harmonic transition-state theory on RPBE//rev-vdW-DF2 predicts that N2O* → NO* + N* on Mo(110) precovered with 4.5 N(CH3)2/nm² (slab cell with a surface area of 1.12 nm²) (remark: the layer rearranges into a higher form than its reference, and a lower one may exist; no saddle, as the path falls straight to the products) has a 300 °C reverse rate constant per site at unit coverages, log10(k/s⁻¹) of -6.4.
harmonic transition-state theory on rev-vdW-DF2 predicts that the reaction Al(acac)Cl2* → Al(acac)Cl* + Cl* on Al-terminated NiAl(100) (acac: acetylacetonate) (remark: this method missed its lab check on barriers) has a 300 °C reverse rate constant per site at unit coverages, log10(k/s⁻¹) of 9.9 and a log10 of the reactive sticking coefficient at 300 °C of 0.0.
harmonic transition-state theory on r²SCAN+rVV10//rev-vdW-DF2 gives the reaction Si2H6* → SiH3SiH2* + H* on Si-terminated NiSi2(111) precovered with 1.7 PF3 per nm² (1.15 nm² cell) (remark: the same calculation in rev-vdW-DF2 missed its lab check on clean surfaces' barriers; an adsorbed state may be short-lived) a 300 °C reverse rate constant per site at unit coverages, log10(k/s⁻¹) of -0.9.
harmonic transition-state theory on optB88-vdW//rev-vdW-DF2 gives the formation of MoP(PF3)3* and PF3* from MoP(PF3)4* on the Mo/N-terminated (001) facet of β-phase Mo2N (remark: the same calculation in rev-vdW-DF2 missed its lab check on barriers; the barrier may be too low, as DFT didn't follow the whole path; an earlier saddle may be higher) a 300 °C reverse rate constant per site at unit coverages, log10(k/s⁻¹) of 1.7.